r²SCAN+rVV10 gives Ca5Te3 (P4/nmm) a bulk modulus of 31 GPa.
the study of doping limits (r²SCAN+rVV10, against HSE06's band edges) gives CdLi4Ge2Te3S4 (C2) a p-type doping limit above the valence-band top of 0.89 eV, a n-type doping limit below the conduction-band bottom of 1.14 eV and a lower doping limit of 0.89 eV.
DFT-r2SCAN predicts that Ni4MgAs2 (P42/mnm) has a volume of 13 Å³ per atom.
HSEsol predicts that CuAg7In24As16Se16 (P-42m) has an energy of formation of -0.4 eV per atom.